First-principles data

formula  symmetry  case  method  remark  calculated band gap [eV]
B$_{0.964}$Ga$_{0.036}$As  F-43m  chemically disordered alloy  HSE  -  1.79
Ba$_{6}$Rh$_{2}$Cu  C2/m  -  r²SCAN+rVV10  -  0.00
SrRu2O8  R-3  -  r²SCAN  -  0.00
InGaAs (In fraction 0.622)  F-43m  chemically disordered alloy  HSE  -  0.69
Sb$_{2}$S$_{1.875}$Se$_{1.125}$  Pnma  chemically disordered alloy  HSE  -  1.67
Sr$_{6}$PdP  C2/m  -  r²SCAN+rVV10  -  0.00
Zr$_{0.857}$W$_{0.143}$S$_{2}$  P-3m1  chemically disordered alloy  HSE  -  0.72
BaMo0.1W0.9O4  I41/a  random alloy  HSE  -  5.82
SrZr0.75Ru0.25O3  Pnma  random alloy  HSE  -  1.60
PtSnSe4  P2/m  -  r²SCAN+rVV10  -  0.53
CdGe0.625Si0.375As2  I-42d  random alloy  HSE  -  0.86
CaSn$_{0.875}$Zr$_{0.125}$O$_{3}$  Pnma  chemically disordered alloy  HSE  -  4.51
CuMnCrO$_{4}$  Imma  -  r²SCAN  -  0.45
Sc0.5In1.5Si2O7  C2/m  random alloy  HSE  -  5.12
AlP0.108As0.892  F-43m  random alloy  HSE  -  2.09
SrPt5  P6/mmm  -  r²SCAN  -  0.00
Sc$_{0.375}$Bi$_{0.625}$VO$_{4}$  I4$_{1}$/amd  chemically disordered alloy  HSE  -  3.98
Zr0.75Ru0.25O2  P21/c  random alloy  HSE  -  1.92
MnPdTe$_{2}$  R3m  -  r²SCAN+rVV10  -  0.00
(In$_{0.75}$Gd$_{0.25}$)$_{2}$O$_{3}$  Ia-3  chemically disordered alloy  HSE  -  3.15
CeAg2I8  C2/m  -  r²SCAN+rVV10  -  0.63
Sr$_{2.2}$Ba$_{0.8}$V$_{2}$O$_{8}$  R-3m  chemically disordered alloy  HSE  The cell didn't keep the structure that is given, since the atoms of one kind of site moved 0.18 Å together, so its values are those of a distorted form  5.33
Mg$_{2}$ZnSe$_{2}$S  Cmc2$_{1}$  -  r²SCAN  -  3.13
Ta$_{2.25}$Ru$_{0.75}$N$_{5}$  Cmcm  chemically disordered alloy  HSE  -  0.99
Mg$_{0.5}$Zn$_{0.5}$SiN$_{2}$  Pna2$_{1}$  chemically disordered alloy  HSE  -  5.13
GaPAs (As fraction 0.255)  F-43m  chemically disordered alloy  HSE  -  2.16
ZnSn$_{0.875}$Si$_{0.125}$As$_{2}$  I-42d  chemically disordered alloy  HSE  -  0.90
Pb$_{0.743}$Ge$_{0.257}$Te  Fm-3m  chemically disordered alloy  HSE  The cell didn't keep the structure that is given, since the atoms of one kind of site moved 0.10 Å together, so its values are those of a distorted form  1.24
IrAs$_{2.25}$Sb$_{0.75}$  Im-3  chemically disordered alloy  HSE  -  0.57
AgIn$_{0.9}$Ga$_{0.1}$Te$_{2}$  I-42d  chemically disordered alloy  HSE  -  1.01
La$_{2}$Sn$_{0.2}$Zr$_{1.8}$O$_{7}$  Fd-3m  chemically disordered alloy  HSE  -  5.67
Zn0.5Mg0.5GeP2  I-42d  random alloy  HSE  -  2.05